We ran HSEsol on MgZnSe2 (R-3m) (+2% biaxial strain in the (0001) plane) and found that its calculated lowest direct bandgap is 1.389 eV.
When tetragonal Cd2PbS3 (cadmium lead sulfide) (I-4m2) (lattice fixed to that of Cd2HgS3) is calculated with LDA, the calculated lowest direct bandgap is 1.032 eV.
When SrMoS4 (I41/a) is calculated with PET-OMAD-S (machine-learned potential), the K0 is 37 GPa.
When tetragonal intermetallic LaPdPb2 (P4/mmm) is calculated with PBEsol, the crystallographic density Dx is 10.92 g/cc, the average nearest-neighbor distance ⟨dNN⟩ is 3.266 Å, the cell parameter a is 4.619 Å, the unit cell dimension c is 4.703 Å, the Pb–neighbour distance averaged over the 12 closest atoms is 3.286 Å and the Pd–neighbour distance averaged over the 12 closest atoms is 3.286 Å.
We ran PBE on fluorite-type LuH2 and found that its lowest Γ-point phonon frequency excluding acoustic modes (imaginary reported as negative) is 955.1 cm⁻¹.
When NbWCo6 (P-6m2) is calculated with PBEsol, the K0 is 289 GPa.
We ran PBEsol on cubic Rb3LiI4 (rubidium lithium iodide) (Pm-3m) and found that its formation energy per atom is -1.48 eV per atom.
We ran LDA on 2H-ZnSe and found that its orientationally averaged effective hole mass (harmonic average) is 0.238 m₀. When ZnSe (zincblende, F-43m) is measured, the hole mass is 0.6 m_e.